Computed values

Calculations on Zr2PdAuGa2 (P-3m1) (P-3m1 order with 38% unlike pairs) with PBEsol (remark: doubtful) yield a relative energy vs. the P-3m1 ordering with 25% heteroatomic pairs of 2.758 meV/atom.
Calculations on PS2 (P-3m1) with LDA yield a ΔEf of -0.2 eV per atom.
With WC, we obtain for InAl5As3P3 (P3m1) (at 3 GPa) a calculated direct gap Eg,dir of 1.320 eV.
Calculations on a sheet of aluminum monoselenide (+1% biaxial strain in its plane) with rev-vdW-DF2 (remark: without LO-TO splitting) yield a highest Γ-point phonon frequency of 450 1/cm.
Calculations on Gd3Pd20P6 (Fm-3m) with PBE+U yield a ΔEf of -0.7 eV per atom.
With PBEsol, we obtain for PtCo3 (Pm-3m) (-1.6% biaxial strain in the (110) plane) a magnetic moment per atom of 1.4 Bohr magnetons per atom.
Calculations on NaLaIn2I6 (R3) with SCAN yield a calculated direct gap Eg,dir of 3.021 eV.
With PBEsol, we obtain for TiNi6Al (Pmm2) (on the lattice of TiCu6Al) a ⟨dNN⟩ of 2.518 angstrom and a mean bond length between the Ni site and its 12 nearest neighbours of 2.583 angstrom.
With AM05, we obtain for Pt3Ni5 (P4/mmm) a magnetic moment per atom of 0.5 Bohr magnetons per atom.
Calculations on ordered Ba0.5Sr0.5Pb2O3 (Amm2) with SevenNet-l3i5 (machine-learned potential) yield a ΔEf of -1.6 eV per atom.
Calculations on helium (Im-3m) with r²SCAN+D3(BJ) (remark: doubtful: two programs disagree under rVV10) yield a volume of 43 A^3/atom.
Calculations on SrZn2O3 (Immm) with DD-RSH-CAM yield a calculated direct gap Eg,dir of 4.901 eV.
Calculations on Hf2FeN (P63/mmc) with HSE06 yield a magnetic moment per atom of 0.4 Bohr magnetons per atom.
With HSE06, we obtain for CaAl2Te4 (I422) a calculated Eg of 2.1 eV.
Calculations on HfSn4Se10 (P-3m1) with rMS-RPBEl (remark: doubtful: it includes the strain energy of another functional's geometry) yield a ΔEf of -0.5 eV per atom.
With BEEF-vdW, we obtain for CeIr3 (R-3m) (+0.8% uniaxial strain along [11-20]) a calculated Eg of 0.0 eV. Experimentally, unstrained CeIr3 (R-3m) has a band gap of 0 eV (a metal, no gap).